DFT results

1. Ba₄ZnBi₅ [C2/m, #12]: PET-MAD-S 1.6 (machine-learned potential) volume per atom 38.0 Å3/atom